With SCAN+rVV10, we obtain for tetragonal zircon BiVO4 [I41/amd] a ΔHf of -2.13 eV/atom.
With HSE06 hybrid DFT, we obtain for Sc5InN6 [Pmmm, no. 47] (remark: doubtful: it includes the strain energy of another functional's geometry) a ΔHf of -1.71 eV/atom.
With MACE-MPA-0 (machine-learned potential), we obtain for Ca2IrCuN2 [Pmmm, no. 47] a ΔHf of -0.54 eV/atom.
Calculations on CaGe2AsP [P2/m] with SCAN+rVV10 (remark: doubtful: it includes the strain energy of another functional's geometry) yield a ΔHf of -0.45 eV/atom.
With PET-OMat-S+D3(BJ) (machine-learned potential), we obtain for CdHg2Zn3Te6 [Pmm2, no. 25] a ΔHf of -0.27 eV/atom.
Calculations on Sr2CaNi3Si6 [C2/m, no. 12] with SevenNet-0 (machine-learned potential) yield a ΔHf of -0.57 eV/atom.
Calculations on LaPtAl3 [I4mm] with vdW-DF3-opt1 yield a ΔHf of -0.86 eV/atom.
With DFT (PBEsol), we obtain for La2AgCu [P4/mmm] a ΔHf of -0.15 eV/atom.